First-principles data

compound	space group	method	calculated band gap [eV]
Ba3NiRh intermetallic	P-6m2	r2SCAN+rVV10	0.00